Task: estimate the HISS result for Al_Hf-V_O in monoclinic HfO₂ in P2₁/c (O site surrounded by 4 Hf atoms averaging 2.20 Å away, m_tot(q = 0) = 1 μB, m_tot(q = -1) = 0 μB, q = 0 not in its ground-state configuration) (remark: such values missed their lab check).
Answer: Franck–Condon shift dFC in charge state 0, from the geometry of charge state -1 1.07 eV, Huang–Rhys factor in charge state 0, starting from the geometry of charge state -1 31, accepting-mode phonon energy ħΩ for charge state 0, along the 0/-1 configuration coordinate 29 meV, Franck–Condon shift dFC in charge state -1, from the geometry of charge state 0 1.05 eV, Huang–Rhys factor in charge state -1, starting from the geometry of charge state 0 30 and accepting-mode phonon energy ħΩ for charge state -1, along the 0/-1 configuration coordinate 29 meV

Q: What does r2SCAN give for an In atom (bonded to 5 O and 1 H; to 6 O without the defect; 2.38 Å from the defect) at an O vacancy holding two H (charge +2; as one H on metal and a hydroxyl; the missing O was bonded to 2 In and 2 Zn; nearest metals Zn at 1.8 Å, In at 2.4 Å, In at 2.4 Å, Zn at 2.8 Å and Zn at 3.6 Å) in In-Zn-O in the amorphous phase (In:Zn at. ratio 1:5) (remark: not checked against measurements; a learned potential made the glass; without the cell's charged background, about 0.2 eV higher per unit of positive charge; with the core hole its sign may differ)?
A: The In 1s binding energy shift without final-state effects, relative to the In average in the defect-free film is 0.87 eV and the ΔEB(In 1s, initial state) with respect to the same site in the defect-free cell is 0.64 eV.

Task: estimate the LC-ωPBE-D3(BJ)/SMD//B3LYP-D4 result for the wet-etch step in which aqueous NH₂O⁻ breaks the Ge-Si bond of the SiGe cluster model GeH₃-SiH₃ (3 extra explicit H2O, [etchant] = 1 M, direct route, no adduct) (remark: this method missed its lab check; the change with temperature is unreliable; ωB97M-V's barriers for Ge and SiGe are far above those from measured etch rates).
Answer: per-bond log10 TST rate (rate in s⁻¹) for 1 M etchant at T = 80 °C -7.5

Q: What does r²SCAN+rVV10 on r²SCAN geometries give for interstitial Ir in amorphous Ta₃N₅ (+2 charge state, average over supercells) (remark: not checked against measurements; a learned potential made the glass; a lower path may be missing; charge or spin leaves the guest in some cells)?
A: The activation barrier for moving 10 Å from the ground-state site is 2.54 eV.

Q: What does HSE06 give for a Si dangling bond (backed by two Si and one O) with Sb in place of the Si near the interface of HfO2 on Si(001) (0.6 Å into the Si from interface 2, the lower (001) face of Si against HfO2) (remark: one site in one model; this method missed its lab check)?
A: The 121Sb isotropic hyperfine interaction at the main spin-bearing atom, charge state -1 is -79.4 MHz.

Task: estimate the HSE06-D3(BJ)//r²SCAN+rVV10 result for the etch step (*Si)GeH3 + *Ge-H → *Si + *Ge + GeH4(g) (GeH4 leaving, with a neighbour's H; once the site has reacted with 2 H2) on Si0.5Ge0.5(100)-(2×1), with one H on each dimer atom (at the Ge that starts bonded to H at 1.53, H at 1.53, H at 1.54 and Si at 2.40 Å, whose 2.40 Å bond breaks, 1.22 nm² cell) (remark: r2SCAN+rVV10 missed its lab check on barriers; may include the relief of strain in an etched pit; one random arrangement of the alloy).
Answer: reverse activation barrier with respect to the adsorbed final state 0.53 eV

Q: What does rev-vdW-DF2 give for an ordered monolayer of the alcohol C4H10O (R-OH → RO* + H*, R = butyl, H* on a surface anion) on bare tetragonal SrTiO3(001), SrO-ended (Γ = 4.95 molecules nm⁻², 3/cell) (remark: this kind of calculation missed its lab check)?
A: The ML thickness (top atom of uncoated substrate to top atom of film, leaving out H) is 5.9 angstrom.

Q: What does ωB97M-V//ωB97X-D3(BJ) give for the reactant adduct of the vapor-phase abstraction step WOCl₄ + GeH₃ → WOCl₃ + GeH₃Cl (calculated as a doublet) (remark: not checked against measurements; strong spin-orbit coupling is left out)?
A: The ΔH(298 K) relative to separated reactants is -22.3 kJ mol⁻¹.

Task: estimate the r²SCAN on HSE06 geometries result for Nb_Zr-Sr_Zr in monoclinic ZrO₂ in P2₁/c (charge 0, spin 1/2, about C1 symmetry, nucleus: Zr with 7 O at 2.04 to 2.32 Å, 3.91 Å from the atom with the most spin) (remark: this charge is never the stable one).
Answer: Voronoi spin population of the atom 0.005 electrons

Task: estimate the r2SCAN result for TiAl3 in I4/mmm (D022 structure, in tension along [001], other stresses relaxed).
Answer: strain energy at 1% tensile strain 1.1 meV/atom, strain energy at 2.5% tensile strain 6.6 meV/atom, strain energy at 5% tensile strain 25.5 meV/atom, strain energy at 7.5% tensile strain 55.2 meV/atom, strain energy at 10% tensile strain 93.9 meV/atom and strain energy at 12.5% tensile strain 140.2 meV/atom

Task: estimate the r²SCAN+rVV10 result for the initially clean β-Si₃N₄(10-10) surface after adsorption of 0.8 HBr molecules per nm² (1.32 nm² surface cell) (remark: a rebuilt layer, which a real surface needn't reach).
Answer: highest occupied state of the slab's upper half relative to the vacuum level -5.24 eV and CBM of the slab's upper half vs. vacuum -3.13 eV

Task: estimate the r2SCAN result for a Si vacancy with added H near the interface of nitrided SiO2 on 4H-SiC(11-20) (2.2 Å deep in the 4H-SiC, measured from interface 1) (remark: one site in one model; the passivant doesn't stay bonded at the defect; the defect moves or rebonds away from this site; includes a wider rearrangement of the stack; its depth differs with its charge; a broken-symmetry spin state; the same calculation in HSE06 missed its lab check).
Answer: Fermi level above the 4H-SiC VBM at which charge states +2 and 0 have equal formation energy 0.40 eV

Task: estimate the PBEsol result for the band of the antisymmetric Hf-Cl stretch of Cl bonded to Hf (one mode per cell) at the reacting site after the step O-H* + HfCl4 → O-HfCl3* + HCl on a-SiO₂ surface at a coverage of 4.1 OH/nm² (cell area 1.5 nm²) (remark: such values missed their lab check in r2SCAN+rVV10; one small patch, and a learned potential made the glass; the product may have lower forms; less sure, as it couples to atoms that were held).
Answer: band position (harmonic approximation) 325 cm-1

Task: estimate the HSE06 on r²SCAN geometries result for a Zn atom (bonded to 4 O; 2.54 Å from the defect) at interstitial H (charge +1; as a hydroxyl; nearest metals Zn at 2.4 Å, Zn at 2.5 Å, Zn at 2.5 Å, Zn at 2.6 Å and Zn at 2.6 Å) in Ga-Zn-O in the amorphous phase (Ga:Zn at. ratio 1:5) (remark: such values missed their lab check; a learned potential made the glass).
Answer: ⁶⁷Zn quadrupolar coupling constant C_Q 22.9 MHz

Q: What does HSE06 on r²SCAN geometries give for an H atom (neighbours Ga at 1.69 Å (which has 3 O), Ga at 1.73 Å (3 O); nearest O at 2.63 and 2.64 Å) at an O vacancy holding one H (charge 0; as H on metal; the missing O was bonded to 1 In and 2 Ga; nearest metals Ga at 1.8 Å, Ga at 2.0 Å, In at 2.4 Å, Zn at 3.3 Å and In at 3.6 Å) in amorphous In-Ga-Zn-O (In:Ga:Zn = 1:3:2) (remark: not checked against measurements; a learned potential made the glass; this form is never the stable one in HSE06)?
A: The ¹H a_iso is 14.6 MHz, the principal value of A(¹H) with the smallest magnitude is 10.7 MHz, the ¹H hyperfine coupling tensor principal component (intermediate in magnitude) is 11.4 MHz and the A_max(¹H) (hyperfine principal value of largest magnitude) is 21.9 MHz.

Task: estimate the harmonic transition-state theory on rev-vdW-DF2 result for *CCCHO → *CCCO + *H over Rh(100) (remark: this method missed its lab check on barriers).
Answer: log10(k1/s⁻¹), forward step, T = 200 °C 5.5, log10(k1/s⁻¹), forward step, T = 300 °C 7.1, log10(k1/s⁻¹), forward step, T = 400 °C 8.2 and log10 of the reverse rate constant in s⁻¹ at 300 °C, per site at unit coverages 5.8

Q: What does HSE06 on r²SCAN geometries give for a lattice Al atom given an initial recoil energy in Al₂O₃ (corundum structure, PKA coordinated by 6 O, 190-atom supercell, T = 0 K, recoil direction about 3° from [000-1] and 61° from the direction to a bonded neighbor, impact parameter 0.2 Å with the Al atom 3.8 Å ahead, single trajectory at a PKA energy of 15.7 eV) (remark: not checked against measurements)?
A: The excess potential energy ΔE_pot over the pristine lattice at the trajectory's highest-energy snapshot is 10.61 eV.

Q: What does HSE06 on r²SCAN geometries give for an O atom (neighbours Ga at 1.80 Å (which has 4 O), In at 2.09 Å (5 O), In at 2.15 Å (5 O); 3.24 Å from the defect) at an O vacancy (charge +2; the missing O was bonded to 2 Ga and 1 Zn; nearest metals Ga at 1.7 Å, Ga at 2.3 Å, Zn at 2.5 Å, Ga at 3.4 Å and Zn at 3.7 Å) in amorphous In-Ga-Zn-O (In:Ga:Zn = 2:3:1) (remark: such values missed their lab check; a learned potential made the glass; includes a lasting rearrangement of the glass)?
A: The ¹⁷O quadrupole coupling constant (C_Q) is 5.31 MHz and the EFG asymmetry parameter η is 0.72.

Task: estimate the harmonic transition-state theory on RPBE//rev-vdW-DF2 result for the reaction Al(CH3CH(CH2)CH3)3* → Al(CH3CH(CH2)CH3)2* + CH3CH(CH2)CH3* on Al-terminated RuAl(100) precovered with 1.9 CH3CH(CH2)CH3 per nm² (surface cell area 1.61 nm²) (remark: any barrier to entering the layer is left out; may be too fast, as any rise to the separated fragments isn't counted).
Answer: log10(sr) at 300 °C, with sr the reactive sticking coefficient without blocking by the layer -23.0

Q: What does LAK on r²SCAN geometries give for an O atom (bonded to 3 In and 1 Zn at 1.87 to 2.42 Å) in amorphous In-Ga-Zn-O (In:Ga:Zn = 2:1:1) (quenched structure 8, no defects) (remark: such values missed their lab check; a learned potential made the glass)?
A: The ¹⁷O quadrupole coupling constant (C_Q) is 2.23 MHz.

Task: estimate the RPBE//rev-vdW-DF2 result for H abstraction from CH₃CH₂I* to give CH₃CHI* and H* on Ru(0001) bearing 1.3 PhEt per nm² (1.59 nm² cell, PhEt: ethylbenzene) (remark: an adsorbed state may be short-lived; further bonds break past the saddle; the top lies below the separated reactants or products).
Answer: Ea of the reverse step, with the products adsorbed apart as the reference -0.26 eV

Task: estimate the r²SCAN ΔSCF result for a Ga atom (neighbours O at 1.95, 2.00, 2.09, 2.32 and 2.34 Å; H at 1.55 Å; nearest metal Ga at 3.07 Å; 1.55 Å from the defect) at interstitial H (charge -1; as H on metal; nearest metals Ga at 1.6 Å, Ga at 2.8 Å, Ga at 2.9 Å, Ga at 3.0 Å and Ga at 3.2 Å) in Ga₂O₃ (amorphous) (remark: not checked against measurements; a learned potential made the glass; usually not the lowest form at this charge; without the cell's charged background, about 0.2 eV higher per unit of positive charge).
Answer: ΔBE(Ga 2p) relative to the Ga mean in the defect-free film -0.11 eV

Q: What does PBE0-D3(BJ)/SMD//B3LYP-D4 give for H₃PO₄-promoted hydrolysis by water of the Si-O bond of a Si(OH)₃-OSi(CH₃)₃ model cluster (silylated oxide or low-k film), aqueous (with 3 extra explicit water molecules and 1 M etchant, via an associative route) (remark: this method missed its lab check)?
A: The Gibbs free energy of activation ΔG‡ at 25 °C for the greatest climb from the reactants or any previously reached minimum is 81.7 kJ mol⁻¹ and the per-bond log10 TST rate (rate in s⁻¹) for 1 M etchant at T = 25 °C is -1.5.

Q: What does r²SCAN molecular dynamics give for the recoil ejection of AlF from the surface of initially clean Al(111) with 10.9 F atoms added per nm² (AlF given 8.323 eV along the outward surface normal as one unit, bound by 4 Al-F bonds, Al 1.55 Å beneath the top atom, 0.83 nm² cell, T = 0 K, one MD run, leaving fragment counted as the kicked atoms and any ligands that stayed on them, without those that detached)?
A: The retarding force on the leaving fragment at 152.04 fs is -1.93 eV/Å and the retarding force on the leaving fragment at 194.54 fs is -1.16 eV/Å.

Task: estimate the r²SCAN+rVV10 result for the band of the bend of NH bonded to two Mo and N (the lower in wavenumber of 2 such; one mode per cell) at the reacting site after the step N2H4 → NHNH2* + H* (N2H4 dissociates at a bond to H) on Mo(110)-(2×1)-O with O in threefold hollows at half-monolayer coverage (cell area 1.1 nm²) (remark: such values missed their lab check in r2SCAN+rVV10; the product may have lower forms).
Answer: band position (harmonic approximation) 739 cm-1 and ω_harm (D in place of H) 577 cm-1

Task: estimate the HSE06 result for Y_Zr-Y_Zr in ZrSiO₄ in I4₁/amd (lowest-energy configuration for each charge state) (remark: the pair may not be bound; not checked against measurements).
Answer: transition level ε(1−/2−) measured from the VBM 0.76 eV, pressure coefficient of ε(-1/-2) − EV 1 meV/GPa and rate of change with pressure of EC − ET for the (-1/-2) level 26 meV/GPa

Task: estimate the r²SCAN + one-dimensional multiphonon theory with HSE06 coupling result for a Cr_Ti center in rutile TiO₂ in P4₂/mnm (N↑ − N↓ equivalent to 0 μB at q = +2 and 1 μB at q = +1) (remark: a lower electronic state was found; depends on the cell's size; from an extrapolated curve; other routes probably dominate; such values missed their lab check badly, and real capture can be far faster).
Answer: direct non-radiative multiphonon capture cross-section for electrons at 300 K, defect initially in charge state +2 1.1e-18 cm²

Task: estimate the r2SCAN result for a substitutional vanadium impurity at the yttrium site in C-type Y₂O₃ (lowest-energy configuration for each charge state) (remark: not checked against measurements).
Answer: relaxation volume ΔV_rel of the 0 charge state -12.3 Å^3

Q: What does r2SCAN give for an O atom (bonded to 2 Ga and 1 Zn; 2.60 Å from the defect) at interstitial H (charge +1; as a hydroxyl; nearest metals Ga at 2.4 Å, Ga at 2.5 Å, Ga at 2.9 Å, Ga at 3.1 Å and Zn at 3.3 Å) in Ga-Zn-O in the amorphous phase (Ga:Zn at. ratio 5:1) (remark: not checked against measurements; a learned potential made the glass; without the cell's charged background, about 0.2 eV higher per unit of positive charge; with the core hole its sign may differ)?
A: The O 1s binding energy shift without final-state effects, relative to the O average in the defect-free film is -0.06 eV and the ΔEB(O 1s, initial state) with respect to the same site in the defect-free cell is 0.10 eV.

Task: estimate the ωB97M-V//ωB97X-D3(BJ) result for the gas-phase dissociation WO2(NMe2)2⁺ → WO2(NMe2) + NMe2⁺ (rearranged) (remark: not checked against measurements).
Answer: dissociation energy D_0 1.32 eV

Task: estimate the r²SCAN-D4//ωB97X-D3(BJ) result for the gas-phase reaction SiI(CH₃)₃ + HI → SiI₂(CH₃)₂ + CH₄.
Answer: reaction enthalpy ΔHr (298 K) -83.0 kJ mol⁻¹

Q: What does r2SCAN give for Mo at the Σ3 (111)[1-10] symmetric tilt grain boundary in bcc W (one solute atom per 0.70 nm²) (remark: not checked against measurements)?
A: The solute segregation energy at the as-cleaved fracture surface, no redistribution to more stable sites, relative to a substitutional site in bulk W (negative means attraction to the surface) is -0.12 eV.